- monoclinic LiBiTe2O8 [C2/c]: r²SCAN density 6.91 g/cm³, energy above competing phases 36 meV/atom, cohesive energy 3.83 eV/atom
- trigonal AgAlP2S6 [P-31c]: r²SCAN+rVV10 density 3.18 g/cm³, energy above competing phases -13 meV/atom, cohesive energy 3.78 eV/atom
- tetragonal BePt2S3 [I-4m2], carriers: both: HSE06 with spin-orbit coupling where it matters, at 300 K density-of-states mass of the electrons in HSE06 0.70 mₑ, density-of-states mass of the holes in HSE06 2.03 mₑ
- trigonal PdGe2O6 [P-31m]: r²SCAN bulk modulus 227 GPa